First-principles data

Ca3PCl3 perovskite, constrained to the Ca3AsCl3 lattice / PBEsol / avg. NN distance rNN: 2.843 Å / ⟨d⟩ from the P site to its 6 NNs: 2.843 Å
CaCdZn2O4 (calcium cadmium zinc oxide) (No. 38) / GW (G0W0 from PBE) / calculated minimum direct energy gap: 1.770 eV
iridium oxide (No. 136), -1% strain applied along the [110] axis / r2SCAN / calculated energy band gap: 0.00 eV; vs lab value: unstrained IrO2 (rutile, P42/mnm): band gap 0 eV (metallic, no gap)
TiSiN2O (No. 9) / PBEsol (remark: doubtful) / direction-averaged hole mass mh (harmonic mean): 2.179 m0
ordered Hf0.5Zr0.5O2 (No. 7) / PBEsol / calculated energy band gap: 3.90 eV
Sn2Ge2Se3Te (Pm) / PBE+rVV10L / effective mass of electrons: 0.34 m0
Ga2InPAs2 (No. 44) / HSE06@PBE / calculated minimum direct energy gap: 0.910 eV
palladium (No. 225), -2% (110) biaxial strain / revPBE / average DOS within approximately ±0.2 eV of the Fermi level: 2.003 states/eV per atom / average Fermi velocity: 3.098 10⁵ m/s
HfV3C4 (hafnium vanadium carbide) (No. 12), constrained to the HfTi3C4 lattice / r2SCAN / avg. NN distance rNN: 2.101 Å / ⟨d⟩ from the V site to its 6 NNs: 2.185 Å
CuGeO2 (P4/nmm), at 2.5 GPa / SevenNet-l3i5 (machine-learned potential) / V/N: 14.1 Å^3/atom
SnGe (P63mc) / PBEsol / V/N: 28.5 Å^3/atom
MoReSe4 (P-6m2), at 6 GPa / r2SCAN+rVV10 / average DOS within approximately ±0.2 eV of the Fermi level: 0.513 states/eV per atom